* Ru in P63/mmc, cleavage through a sheet of Te on Ru sites in the (0001) plane, 3.95 Te per nm² or 1 per 4 primitive cells of the plane, neutral cell, cut between atomic planes 2.13 Å apart: r2SCAN+rVV10 on r2SCAN geometries (remark: not checked against measurements) change in the rigid work of separation per Te atom (from the pure crystal's) -2.61 eV, peak traction (in rigid separation, estimated at r2SCAN's peak opening) 32.0 GPa, relative change in the peak traction (from the pure crystal's, estimated at r2SCAN's peak opening) -23.9 %